Calculated properties

When CaGe38TcTe8Se32 (P1) is calculated with r²SCAN, the ΔH$_f$ is -0.17 eV atom⁻¹.
When CeSn$_3$O$_8$ (P2/c) is calculated with r²SCAN, the ΔH$_f$ is -2.29 eV atom⁻¹.
We ran r²SCAN+U on Na2V(PO4)2 (P-3) (element: O) and found that its formation energy of a surface O vacancy is 4.39 eV.
When MnSn$_5$O$_{12}$ (Pmmm) is calculated with r²SCAN+rVV10 (remark: the crystal is unstable), the energy required to liberate one O$_2$ molecule is -0.63 eV per molecule.